Simulation summary

Compound, Space group, Method, Remark, Result
F6 K1 Mo1 Rb2, "Fm-3m, cubic", r2SCAN+U, -, calculated energy gap 3.88 eV
Al1 F6 Li1 Rb2, "Fm-3m, cubic", r²SCAN, -, "calculated smallest direct band-gap energy E_g,dir 8.66 eV"
Na1 O3 Ru1, "Im-3, cubic", r²SCAN, -, enthalpy of formation -1.37 eV per atom
Cl12 Mn5 Na2, "Pm, monoclinic", r2SCAN+U+rVV10, the magnetic order is undecided, max. atomic moment 4.51 μB; magnetisation μ_0M 0.62 T; E(lowest non-FM order) − E(FM) 0.0 meV per magnetic atom